First-principles data

| compound | symmetry | theory | ΔE$_{coh}$ (DMC − DFT) [eV atom⁻¹] |
|---|---|---|---|
| alpha-BeBr$_{2}$ | - | diffusion Monte Carlo on cohesion (with LDA's fixed nodes, against r2SCAN+rVV10) | -0.12 |
| tetragonal BaBe$_{2}$N$_{2}$ | I4/mcm, #140 | diffusion Monte Carlo on cohesion (with LDA's fixed nodes, against r2SCAN) | -0.20 |
| triclinic Cl$_{6}$F$_{8}$O$_{4}$ | P$\bar{1}$, #2 | diffusion Monte Carlo on cohesion (with LDA's fixed nodes, against r2SCAN+rVV10) | -0.35 |
| orthorhombic O$_{2}$Se | Ama2, #40 | diffusion Monte Carlo on cohesion (with LDA's fixed nodes, against r2SCAN+rVV10) | -0.23 |
| tetragonal Be$_{2}$SSe | P$\bar{4}$m2, #115 | diffusion Monte Carlo on cohesion (with LDA's fixed nodes, against r2SCAN) | -0.17 |
| rhombohedral Cs$_{3}$IO$_{3}$Te | R3m, #160 | diffusion Monte Carlo on cohesion (with LDA's fixed nodes, against r2SCAN) | -0.02 |
| antiperovskite AsMg$_{3}$N | - | diffusion Monte Carlo on cohesion (with LDA's fixed nodes, against r2SCAN+rVV10) | -0.28 |
| normal spinel Al$_{2}$MgO$_{4}$ | - | diffusion Monte Carlo on cohesion (with LDA's fixed nodes, against r2SCAN+rVV10) | -0.17 |
| cubic Cs3Sb | Fm-3m | diffusion Monte Carlo on cohesion (with LDA's fixed nodes, against r2SCAN+rVV10) | -0.13 |
| Si3As4 | P-43m | diffusion Monte Carlo on cohesion (with LDA's fixed nodes, against r2SCAN) | -0.03 |
| monoclinic SbSc$_{3}$Se$_{6}$ | C2/m, #12 | diffusion Monte Carlo on cohesion (with LDA's fixed nodes, against r2SCAN+rVV10) | -0.22 |